Calculated properties

According to r2SCAN+rVV10, a single W adatom on Cu(111) with both in-plane lattice constants reduced by 1.5% has an adatom–Cu bond length (shortest) at the most stable site of 2.46 Å, an elevation above the unadsorbed surface's outermost atom at the energetically lowest site of 1.97 Å, a net Bader charge at the lowest-energy adsorption site of 0.28 e and an abs(ms) of the adatom from Hirshfeld partitioning, lowest-energy adsorption site of 3.77 μ_B.